Computed values

A Si atom (in ClH2Si; bonded to 2 H and Cl, and to Ge of the surface) of reacted SiH2Cl2 (split into ClH2Si (on Ge) and Cl (on Si)) on bare Si0.5Ge0.5(100), with buckled dimers (p(2×2)) (coverage 0.82 per nm²) was studied in r²SCAN on r²SCAN+rVV10 geometries (remark: one random arrangement of the alloy; other products may be lower), where its Bader charge on Si in the ground state equals 2.12 e, its net Bader charge of the core-ionized silicon atom, core-hole charge included equals 1.26 e and its adsorbate's uptake of Bader electrons in response to core ionisation (overstates the charge transfer) equals 0.74.